Simulation summary

one-shot HSE06 on r2SCAN+rVV10 orbitals and geometries run on freestanding (001)-oriented film of θ-phase Al₂O₃ (C2/m, 6 cation layers thick), planes indexed in a 11.8 × 2.9 × 5.6 Å lattice, (2×1) surface mesh, loading of 2 NH₃/34 Å² on each face (remark: not checked against measurements; sensitive to the arrangement of H) finished: IP − IP_bare (each from the bulk valence band edge and averaged over both faces) = -4.00 eV
one-shot HSE06 on r2SCAN+rVV10 orbitals and geometries run on free-standing (111) slab of monoclinic (P21/c) HfO₂ with 5 cation layers, 3 HCl(ads) per side per cell, cell area 49 Å² (remark: not checked against measurements; sensitive to the arrangement of H) finished: IP − IP_bare (each from the bulk valence band edge and averaged over both faces) = 1.69 eV
one-shot HSE06 on r2SCAN+rVV10 orbitals and geometries run on a free-standing (110) film of 8 cation layers cut from monoclinic (P21/c) Hf0.5Zr0.5O2, Hf and Zr in alternate planes, with 3 HF taken up on each face per 38 Å² cell (remark: not checked against measurements; sensitive to the arrangement of H) finished: IP − IP_bare (each from the bulk valence band edge and averaged over both faces) = 1.89 eV